Computed values

- CaMnP₂O₇ (calcium manganese pyrophosphate) (space group P2₁/c): r2SCAN+U formation energy -2.8 eV per atom